First-principles data

formula	symmetry	method	real dielectric function ε_1(633 nm)	imaginary part of the dielectric function at 633 nm
Zr₄GeTe₄	C2/m	r2SCAN+rVV10	5.3	17